First-principles data

1. one N2 molecule + free-standing holey graphene (ten-atom vacancy of two fused rings, 8 rim atoms each decorated with a single H): HSE06-D3(BJ) on r2SCAN+rVV10 geometries (remark: r2SCAN+rVV10 missed its lab check on the few such cases measured; partly strain, at r2SCAN+rVV10's lattice constant) potential energy at the permeation saddle point relative to infinite gas–sheet separation 0.352 eV, Ea for membrane permeation (from the physisorbed state) 0.48 eV
2. complex of one CO molecule with a free-standing hexagonal BN monolayer whose pore (one missing six-atom ring) is lined by 6 H atoms, one per rim atom: r2SCAN+rVV10 (remark: r2SCAN+rVV10 missed its lab check on the few such cases measured) potential energy at the permeation saddle point relative to infinite gas–sheet separation 1.30 eV, adsorption energy (in its physisorption well on the way out, negative if bound) -0.128 eV, adsorption energy (in its physisorption well on the way in, negative if bound) -0.123 eV, barrier to pass through the sheet from its deepest physisorption well 1.42 eV
3. one Ne atom on free-standing graphene with a six-atom hole (one ring): HSE06-D3(BJ) on r2SCAN+rVV10 geometries (remark: r2SCAN+rVV10 missed its lab check on the few such cases measured; partly strain, at r2SCAN+rVV10's lattice constant) potential energy at the permeation saddle point relative to infinite gas–sheet separation 0.109 eV, Ea for membrane permeation (from the physisorbed state) 0.152 eV